Calculated properties

Fe₃ZnB₂ (C2/m) | r2SCAN meta-GGA | V/N: 10 Å³/atom
GeAs₄Te₇ (P3̄m1) | rev-vdW-DF2 | mass density: 6.31 g/cm³ | formation energy with respect to competing phases: 1 meV per atom
ordered Ge₀.₁₂₅Si₀.₈₇₅ (R3m) | r2SCAN meta-GGA | computed energy gap: 0.7 eV
SnV₂O₇ (Pa3̄) | r2SCAN meta-GGA | V/N: 17 Å³/atom